Computed values

Hf4Au4BiSb3 [Fmm2]
functional: r2SCAN+rVV10
density of electronic states g(E) within roughly 0.4 eV on either side of the Fermi level: 0.447 states/eV per atom

orthorhombic SnAl2GeP4 [Fmm2, orthorhombic]
functional: DFT-PBEsol
density of electronic states g(E) within roughly 0.4 eV on either side of the Fermi level: 0.170 states/eV per atom

Lu2Zn3Si [Fmmm], on the lattice of Sc2Zn3Si
functional: DFT-PBEsol
density of electronic states g(E) within roughly 0.4 eV on either side of the Fermi level: 0.466 states/eV per atom

trigonal ordered Ta0.5Nb0.5S2 [P-3m1, trigonal], (0001) biaxial strain, ε = -2%
functional: rVV10
density of electronic states g(E) within roughly 0.4 eV on either side of the Fermi level: 0.665 states/eV per atom
E_strained − E_unstrained: 12.06 meV/atom
⟨σ_∥⟩ (tension positive): -5.140 GPa

Ti2SiMoC4 [P3m1], -3% biaxial strain in the (0001) plane
functional: DFT-HSE06
density of electronic states g(E) within roughly 0.4 eV on either side of the Fermi level: 0.242 states/eV per atom

orthorhombic Cu2CoGaSe4 [Fmm2, orthorhombic], two-up, one-down spin sequence
functional: DFT-r2SCAN
density of electronic states g(E) within roughly 0.4 eV on either side of the Fermi level: 0.444 states/eV per atom
spin polarization near E_F: 9.88 %
largest on-site spin moment: 2.179 μB
E − E(parallel-spin start): 43.40 meV per Co atom

monoclinic Na2Sn3GeTe6 [C2/m, monoclinic], cell parameters taken from Ag2Sn3GeTe6
functional: DFT-r2SCAN
density of electronic states g(E) within roughly 0.4 eV on either side of the Fermi level: 0.354 states/eV per atom

trigonal Ti2Mo2SSe7 [P3m1, trigonal]
functional: GFN1-xTB (tight binding)
remark: doubtful: it relaxed to a cell whose proportions differ from the given one's by over 8%
density of electronic states g(E) within roughly 0.4 eV on either side of the Fermi level: 0.619 states/eV per atom

rhombohedral CuRh5Al9 [R3, rhombohedral], external pressure of 3 GPa
functional: DFT (LDA)
density of electronic states g(E) within roughly 0.4 eV on either side of the Fermi level: 0.427 states/eV per atom

tetragonal Pd10InHgSe2 [I4/mmm, tetragonal], (001) biaxial strain, ε = +1%
functional: OFR2
density of electronic states g(E) within roughly 0.4 eV on either side of the Fermi level: 0.380 states/eV per atom

tetragonal Rh4CuZnGa2 [P4/mmm, tetragonal], P4/mmm configuration, 33% heteroatomic pairs
functional: DFT-PBEsol
density of electronic states g(E) within roughly 0.4 eV on either side of the Fermi level: 0.676 states/eV per atom
energy difference ΔE with respect to the P4/mmm arrangement having 100% dissimilar-atom pairs: 24.72 meV/atom

monoclinic AuCrTe2 [Cm, monoclinic], cell parameters taken from AgCrTe2
functional: DFT-PBEsol
density of electronic states g(E) within roughly 0.4 eV on either side of the Fermi level: 0.362 states/eV per atom
largest on-site spin moment: 2.740 μB

tetragonal Sc2HfZr3Zn6 [I4mm, tetragonal]
functional: DFT-r2SCAN
density of electronic states g(E) within roughly 0.4 eV on either side of the Fermi level: 0.651 states/eV per atom

VCrN [P-31m]
functional: DFT-r2SCAN
density of electronic states g(E) within roughly 0.4 eV on either side of the Fermi level: 0.874 states/eV per atom

tetragonal In9SnBi2 [P4/mmm, tetragonal], (001) biaxial strain, ε = -0.5%
functional: r2SCAN-L
density of electronic states g(E) within roughly 0.4 eV on either side of the Fermi level: 0.503 states/eV per atom

Co3RuAg6Cu6 [Pm], +1% uniaxial strain along [100]
functional: HISS
density of electronic states g(E) within roughly 0.4 eV on either side of the Fermi level: 0.256 states/eV per atom
spin polarization near E_F: -15.85 %
largest on-site spin moment: 2.153 μB